DFT results

[r2SCAN meta-GGA] trigonal B2 Hf1 P1 Ta1 in P3m1, #156: net spin moment = 0.00 μB per atom
[r2SCAN meta-GGA] rhombohedral Ge1 Si4 Te2 in R-3m, #166: net spin moment = 0.00 μB per atom
[r2SCAN+rVV10] orthorhombic Cl6 La1 Pb1 Tl1 in Imm2, #44: net spin moment = 0.00 μB per atom
[r2SCAN meta-GGA] rhombohedral Fe2 Na1 O4 Zn1 in R-3m, #166 (remark: the magnetic order is undecided): net spin moment = 0.00 μB per atom
[r2SCAN+rVV10] orthorhombic Cl2 O3 Te1 Zn2 in Pccn, #56: net spin moment = 0.00 μB per atom
[r2SCAN meta-GGA] Cs2SbI5 in P4/mmm: net spin moment = 0.00 μB per atom
[r2SCAN+rVV10] trigonal Ba1 Sn2 in P-3m1, #164: net spin moment = 0.00 μB per atom
[r2SCAN+rVV10] orthorhombic Br3 O1 W1 in Immm, #71: net spin moment = 0.00 μB per atom
[r2SCAN+D4] orthorhombic As1 Br1 Zr1 in Pmmn, #59: net spin moment = 0.00 μB per atom
[r2SCAN meta-GGA] Zn2ScNbO6 in R3: net spin moment = 0.00 μB per atom
[r2SCAN+rVV10] trigonal Cd2 I3 In1 Te2 in P3m1, #156: net spin moment = 0.00 μB per atom
[GGA-PBEsol] MgIr2Al in Fm-3m: net spin moment = 0.00 μB per atom
[r2SCAN meta-GGA] trigonal C2 K1 Pd1 Rb1 in P3m1, #156: net spin moment = 0.00 μB per atom
[r2SCAN meta-GGA] orthorhombic Ag1 K3 O6 Ti2 in Amm2, #38: net spin moment = 0.00 μB per atom
[r2SCAN meta-GGA] antiperovskite Ti3InC: net spin moment = 0.00 μB per atom
[r2SCAN+rVV10] rhombohedral Ho1 K1 S2 in R-3m, #166 (remark: 4f moments left out): net spin moment = 0.00 μB per atom